First-principles data

- Cu$_{3}$In$_{5}$ (Pm), -0.5% biaxial strain parallel to (001): PBEsol longest distance from Cu to its first shell of neighbours 3.313 Å, strain normal to the (001) plane 0.560 %
- aluminum chloride, nanosheet, biaxial strain ε$_{∥}$ = +1%: r2SCAN hole mass (harmonic mean over directions) 2.000 m_e, energy relative to the unstrained cell 1.036 meV/atom, mean in-plane stress, positive in tension 0.579 N/m
- Ga$_{3}$PAs$_{2}$ (Cmc2$_{1}$), keeping the Al$_{3}$PAs$_{2}$ lattice: r2SCAN electron effective mass 0.16 m_e
- ordered In$_{0.5}$Ga$_{0.5}$P$_{0.5}$Sb$_{0.5}$ (Pmm2), -2.4% biaxial strain parallel to (100): vdW-DF-cx volume 27 Å³/atom